Simulation summary

formula; system; method; remark; mean reaction energy between zero coverage and this coverage [eV]
initially bare bixbyite In2O3(111), after replacing 5.1 O per nm² by S; reaction O(surface) + 1/2 S2(g) → S(surface) + 1/2 O2(g), 1.78 nm² cell; RPBE//r²SCAN+rVV10; not checked against measurements; 0.74